DFT results

formula, space group, case, functional, remark, result
polar orthorhombic (Pca21) HfO2 with Ti on 6.25% of the cation sites, -, "(111) film at -2% biaxial strain, one quasi-random Hf30Ti2O64 cell", r2SCAN+rVV10, -, mean Born effective charge on Ti atoms 5.16 e; mean Born effective charge on Hf atoms 5.23 e; mean Born effective charge on O atoms -2.61 e
rutile SnO2, #136, "native O interstitial (O_i), charge 0, atom: O with 1 O at 1.50 Å and 2 Sn at 2.04 to 2.20 Å, part of the defect", r2SCAN, -, QTAIM atomic charge of O in the ground state -0.71 e; shift in the QTAIM atomic charge of O from its value in the defect-free crystal 0.58 e
intermediate of the gas-phase abstraction MoO2I2 + SiCl3 → MoO2I + SiCl3I, -, "doublet, with both the old and the new bonds", PBE0-D3(BJ)//ωB97X-D3(BJ), not checked against measurements, "H_rel (298 K, separated reactants as zero) -73.7 kJ mol⁻¹"
Si(OEt)4 adsorbed on amorphous SiO2 with 4.1 Si-CH3 per nm², -, "coverage 0.69 per nm², intact", HSE06-D3//r2SCAN+rVV10, "not checked against measurements; one small patch, and a learned potential made the glass", adsorbate binding energy E_b (more negative = stronger binding) -0.89 eV
a-HfO2 functionalized with OH at 6.7 groups/nm², -, "surface Hf atom (bonded to 6 O, and to Br of the adsorbate; 3.1 Å below the adsorbate-free surface's top heavy atom) beside intact adsorbed HfBr4, coverage 0.84 per nm²", HSE06 ΔSCF on r2SCAN+rVV10 geometries, "its lab check passed, but had no case like this; one small patch, and a learned potential made the glass; its calibration, in a metal, may not carry over; less sure for a transition metal in a compound", "Hf 4f7/2 BE (vs. E_vac of the adsorbate-free surface, one-point calibration to experiment) 21.02 eV"
gas-phase dissociation SiH2(NEt2)⁻ → SiH(NEt2)⁻ + H, -, -, ωB97M-V//ωB97X-D3(BJ), not checked against measurements, dissociation energy at 0 K 3.20 eV
β-phase Si3N4 (0001) surface with areal densities of 6.0 NH2/nm² and 6.0 NH/nm², -, "band of the antisymmetric deformation of CH3 bonded to Si (4 modes per cell) at the reacting site after the step N-H* + SiMe2(NMe2)2 → N-SiMe2(NMe2)* + HNMe2, 1.5 nm² cell", PBEsol, not checked against measurements; the product may have lower forms, surface-normal component of the infrared intensity per cell 4.1 km/mol
ZrSi2 (110), #63, "outer planes as cut: Si/Zr/Zr/Si at depths of 0.0/0.5/1.3/1.8 Å, axes: 3.7 × 14.8 × 3.7 Å", rev-vdW-DF2, not checked against measurements, surface energy per unit area (at mid-range chemical potentials) 2.31 J m-2; surface energy per unit area (Si-poor limit) 2.28 J m-2; surface energy per unit area (Si-rich limit) 2.34 J m-2